Simulation summary

Compound, Space group, Functional, Result
tetragonal Cu2CoSnSe4 (copper cobalt tin selenide), No. 121, r²SCAN, maximum local spin magnetic moment μ_spin within a sphere 2.27 μB
NaFe2Cl6, C2, r²SCAN+U+rVV10, maximum local spin magnetic moment μ_spin within a sphere 3.88 μB; mean spin-splitting energy over the uppermost 1 eV of the occupied bands 0.008 eV; splitting between spin-up and spin-down bands averaged over the bottom 1 eV of empty states 0.004 eV; E(best non-AM order) − E(best AM order) 0.3 meV per magnetic atom
Ni4Rh3Ir4, Immm, r²SCAN, maximum local spin magnetic moment μ_spin within a sphere 0.40 μB
TaCrB4, P6/mmm, r²SCAN, maximum local spin magnetic moment μ_spin within a sphere 2.44 μB
tetragonal Tl2ReCl5F, No. 107, r²SCAN+rVV10, maximum local spin magnetic moment μ_spin within a sphere 1.32 μB
monoclinic KNaCoO3, No. 15, r²SCAN+U, maximum local spin magnetic moment μ_spin within a sphere 2.15 μB
monoclinic Pu3As2N2, No. 12, r²SCAN, maximum local spin magnetic moment μ_spin within a sphere 4.01 μB
orthorhombic ZnNiSiO4, No. 63, r²SCAN+U, maximum local spin magnetic moment μ_spin within a sphere 1.73 μB; E(best non-AM order) − E(best AM order) -3.4 meV per magnetic atom
MnRhAu2, I-4m2, r²SCAN, maximum local spin magnetic moment μ_spin within a sphere 4.17 μB
monoclinic CsFeScTe3, No. 11, r²SCAN+rVV10, maximum local spin magnetic moment μ_spin within a sphere 3.35 μB
tetragonal FeRuRh6, No. 123, r²SCAN, maximum local spin magnetic moment μ_spin within a sphere 3.38 μB
rhombohedral Li2TlMnBr6, No. 148, r²SCAN+U+rVV10, maximum local spin magnetic moment μ_spin within a sphere 4.49 μB
tetragonal TiNbMnFe, No. 99, r²SCAN, maximum local spin magnetic moment μ_spin within a sphere 1.24 μB
Cr4Ni5Rh4, I4/m, r²SCAN, maximum local spin magnetic moment μ_spin within a sphere 2.60 μB
tetragonal YCoNiP2, No. 119, r²SCAN, maximum local spin magnetic moment μ_spin within a sphere 1.09 μB
orthorhombic Ti2ZnIn2, No. 65, r²SCAN, maximum local spin magnetic moment μ_spin within a sphere 0.77 μB
orthorhombic TiBr2F, No. 71, r²SCAN+U+rVV10, maximum local spin magnetic moment μ_spin within a sphere 0.67 μB
monoclinic NaCuPO4, No. 14, r²SCAN+U, maximum local spin magnetic moment μ_spin within a sphere 0.77 μB; mean spin-splitting energy over the uppermost 1 eV of the occupied bands 0.027 eV; splitting between spin-up and spin-down bands averaged over the bottom 1 eV of empty states 0.007 eV; E(best non-AM order) − E(best AM order) 0.5 meV per magnetic atom
double perovskite Sr2GdRuO6, -, r²SCAN, maximum local spin magnetic moment μ_spin within a sphere 6.82 μB; E(best non-AM order) − E(best AM order) -0.4 meV per magnetic atom
rhombohedral PaOCl, No. 166, r²SCAN+rVV10, maximum local spin magnetic moment μ_spin within a sphere 0.82 μB
tetragonal MnInAlTe4, No. 82, r²SCAN+rVV10, maximum local spin magnetic moment μ_spin within a sphere 4.37 μB
monoclinic Sc3CoSi3, No. 12, r²SCAN, maximum local spin magnetic moment μ_spin within a sphere 0.70 μB
cubic MgZrMn4, No. 216, r²SCAN, maximum local spin magnetic moment μ_spin within a sphere 3.38 μB; E(best non-AM order) − E(best AM order) -51 meV per magnetic atom
CrFe2AlB4, Pmmm, r²SCAN, maximum local spin magnetic moment μ_spin within a sphere 1.64 μB